Computed values

crystal	space group	method	cell volume per atom [Å^3/atom]
ordered GeTe0.25Se0.75	#156	r²SCAN	26
ThZr2	P6/mmm	r²SCAN+rVV10	27
Lu2Cu3O7	#58	r²SCAN	12
BiAsO3	#14	optB86b-vdW	15
K6Tl3Hg10VS20	#5	r²SCAN	28
Ti2V2C3	C2/m	r²SCAN	11
ordered In0.5Ga1.5O3	#2	r²SCANh	11
TiV47Ga15BC16	#6	r²SCAN	12
Li3Ta8Ir8Al3Sn5	#160	r²SCAN	17
Lu3TaO7	#2	r²SCAN	12
Fe2PdPt	#123	r²SCAN	14
Zr6ZnN	#2	r²SCAN	20